compound, space group, functional, remark, "energy of mixing ΔE_mix (reference states: LaBiAl2O6 and ScBiAl2O6, both in space group P42/mcm) [meV per atom]"
LaScBi2Al4O12, P-42m, LAK, doubtful: it includes the strain energy of another functional's geometry, -0.073